DFT results

Calculations on the reaction O-[C6H11]* + Hf(NMe2)4 → O-Hf(NMe2)3* + [C6H11]NMe2 (Hf(NMe2)4 = tetrakis(dimethylamido)hafnium) at a full inhibitor layer of 3-hexyne (bound by hexyne + H* → C6H11*; 2.7 per nm²), less one molecule per cell, on amorphous TiO2 film surface with an areal OH density of 4.1/nm² (1.46 nm² surface unit cell, gas-phase pressure of 10 Pa) with transition-state theory on HSE06-D3(BJ)//r2SCAN+rVV10 (remark: not checked against measurements; one patch of a glass that a learned potential made; with estimated vibrations) yield a lg(r_net / s⁻¹) per site, competing pathways excluded, T = 150 °C of -4.9, a lg(r_net / s⁻¹) per site, competing pathways excluded, T = 250 °C of -5.1 and a lg(r_net / s⁻¹) per site, competing pathways excluded, T = 350 °C of -5.2.
With transition-state theory on r2SCAN+rVV10, we obtain for the reaction Ru(PhEt)(Et-chd·H)* + H2 → Ru(Et-chd·H)(H2)* + PhEt (with further changes of bonds) on methylated amorphous SiO2 (a model of SiOCH), with 2.8 Si-CH3 and 1.4 OH per nm², carrying the product of O-H* + Ru(PhEt)(Et-chd) → O-Ru(PhEt)(Et-chd·H)* (1.45 nm² surface unit cell, gas-phase pressure of 10 Pa) (remark: not checked against measurements; a lower path may exist; a structure isn't fully relaxed; an unconfirmed saddle; one patch of a glass that a learned potential made; other bonds change too; the saddle may be that of another motion; the slab may have a lower form; with estimated vibrations) a lg(r_net / s⁻¹) per site, competing pathways excluded, T = 150 °C of -10.3, a lg(r_net / s⁻¹) per site, competing pathways excluded, T = 250 °C of -7.8, a lg(r_net / s⁻¹) per site, competing pathways excluded, T = 350 °C of -6.0 and a lg(r_net / s⁻¹) per site, competing pathways excluded, T = 450 °C of -4.8.
Calculations on H interstitial at the 1/2⟨111⟩ 71° mixed dislocation in molybdenum (Mo) in Im-3m, #229 (Burgers vector b = 1/2⟨111⟩, ξ = ⟨111⟩, glide on (110), linear defect density of 1 per 8.1 Å) with r2SCAN on PBEsol geometries (remark: this method missed its lab check in other metals) yield a binding energy to the dislocation (positive = attractive) of 0.71 eV.
Calculations on gaseous IrHF2 (name: difluorohydridoiridium) with ωB97M-V//ωB97X-D3(BJ) yield a contribution of iridium 5d atomic orbitals to the molecular orbital that loses an electron on vertical ionization of 72 %, a contribution of iridium 6s atomic orbitals to the molecular orbital that loses an electron on vertical ionization of 24 % and a √⟨r²⟩ of the orbital emptied upon vertical ionization of 1.2 Å.
With r2SCAN, we obtain for C on the O site adjacent to C on the O site (C_{O}–C_{O}) in baddeleyite-type hafnium(IV) oxide (charge -2, at a 4-fold site of O and a 3-fold site of O, C1 symmetry, local vibrational mode: the highest of 2, mainly a stretch of C-C) (remark: its lab check passed, but had no case like this) a Δω_harm (¹²C→¹³C at both defect C atoms) of -37.3 1/cm.
With r2SCAN+rVV10//rev-vdW-DF2, we obtain for CO2 adsorbed on Co/Si-terminated CoSi2(110) (remark: the same calculation in rev-vdW-DF2 missed its lab check) a surface binding energy of the adsorbate, Eb (negative if bound) of -0.97 eV and a formation energy w.r.t. H2O(g) + CH4(g) + H2(g) of 1.35 eV.
Calculations on wurtzite Al0.75Sc0.25N alloyed with Zn and Si at 2.08% and 2.08% of the cation sites, respectively (cell and ions relaxed to zero stress, one Al34Sc12SiZnN48 SQS cell, single ferroelectric domain) with LDA (remark: not checked against measurements) yield an e33 of 2.37 C/m2, an e31 of -0.76 C/m2, an e15 of -0.31 C/m2 and an e31,f of -2.11 C/m2.
Calculations on the gas-phase reaction LaCp2Et → LaCp2 + Et with a collision-limit estimate on CCSD(T)//PBE0-D3(BJ) (remark: not checked against measurements; a large T1 diagnostic) yield an upper-limit estimate of log10(k∞ / s⁻¹) at T = 200 °C of -11.1, an upper-limit estimate of log10(k∞ / s⁻¹) at T = 300 °C of -6.0 and an upper-limit estimate of log10(k∞ / s⁻¹) at T = 400 °C of -2.5.
Calculations on a Ga atom (bonded to 4 O at 1.81 to 1.86 Å) in amorphous In-Ga oxide (In:Ga = 1:2) (defect-free, quenched sample 2) with r2SCAN (remark: such values missed their lab check; a learned potential made the glass) yield a C_Q(⁷¹Ga) of 11.5 MHz and a quadrupolar asymmetry of 0.39.
With r2SCAN, we obtain for a Si dangling bond (backed by two O and one Si) with added H near the interface of SiO2 on Si(001) (model 2) (0.9 Å deep in a-SiO2, measured from interface 1) (remark: one site in one model; a nearby site is lower; a lower state of another sort isn't counted; a lower structure may be missing; the same calculation in HSE06 missed its lab check) a detachment energy of hydrogen as a free atom, with the charge state staying at 0 of 3.75 eV.
With harmonic transition-state theory on RPBE//rev-vdW-DF2, we obtain for C2H6* → 2 CH3* on the Ru/Si-terminated (110) surface of CsCl-type RuSi (remark: the reactant is unbound in this method, so this means little) a log10 kf(200 °C) in s⁻¹ of -19.6, a log10 kf(300 °C) in s⁻¹ of -14.3 and a log10 kf(400 °C) in s⁻¹ of -10.5.
Calculations on the γ-line for a rigid shift of 1/2[1-10] on the (110) plane of zirconium(III) nitride (ZrN) in Fm-3m, #225 with LDA on r2SCAN geometries (remark: not checked against measurements) yield a γ_usf with in-plane atomic positions held fixed and relaxation along the plane normal of 1614 mJ/m².
With LDA on r2SCAN+rVV10 geometries, we obtain for a free-standing (011) film of 8 cation layers cut from polar orthorhombic (Pca21) Hf0.5Zr0.5O2 (polar axis c, Hf and Zr in alternate planes, with 5 H2O taken up on each face per 37 Å² cell) (remark: not checked against measurements; includes the effect of the field from its faces' net charge) a slab energy in excess of the bulk crystal and free H2O at 0 K, divided by the total area of both surfaces of -1.326 J/m² and an excess energy over the bulk monoclinic (P21/c) polymorph and free H2O molecules at 0 K of -344.3 meV per cation.
With r2SCAN, we obtain for Al on Si's site next to C on Si's site in diamond cubic Si in Fd-3m (charge -1, C3v symmetry, local vibrational mode: the highest of 2, 2-fold degenerate) a harmonic frequency of 632 1/cm, a vibrational wavenumber in the harmonic approximation using a cell with 64 sites and a single k point of 623 1/cm and a harmonic vibrational wavenumber after ¹²C → ¹³C isotopic substitution of the defect's C of 612 1/cm.
With r2SCAN, we obtain for an O atom (bonded to 2 In, 1 Ga and 1 Zn; 3.13 Å from the defect) at interstitial H (charge -1; as a hydroxyl; nearest metals Ga at 2.3 Å, Ga at 2.4 Å, Zn at 2.4 Å, In at 2.6 Å and Zn at 2.7 Å) in InGaZnO4 (amorphous) (remark: not checked against measurements; a learned potential made the glass; it may ionize in a larger cell; metals trap two of the electrons, and in HSE06 such forms are almost never as stable as charge +1; includes a lasting rearrangement of the glass; without the cell's charged background, about 0.2 eV higher per unit of positive charge; with the core hole its sign may differ) an initial-state O 1s core-level binding energy shift relative to the O average in the defect-free film of -0.46 eV and an O 1s binding energy shift without final-state effects, relative to the same atom in the absence of the defect of -0.17 eV.
Calculations on the metal with the most spin at an O vacancy (charge +1) in a-GaZnO (Ga:Zn = 1:5) with HSE06 on r2SCAN geometries (remark: not checked against measurements; a learned potential made the glass; this method's Ga and In couplings were 30 to 70% too small in two measured radicals; the isotropic part lacks core polarization; such forms are almost never the stable ones; some sites aren't minima in HSE06) yield an isotropic ⁶⁹Ga hyperfine coupling (mean over 16 sites where that is Ga) of 1366 MHz, an isotropic ⁶⁹Ga hyperfine coupling (lowest of 16 sites where that is Ga) of 503 MHz, an isotropic ⁶⁹Ga hyperfine coupling (highest of 16 sites where that is Ga) of 2111 MHz and a scatter (1σ) of the isotropic ⁶⁹Ga hyperfine coupling (over 16 sites where that is Ga) of 525 MHz.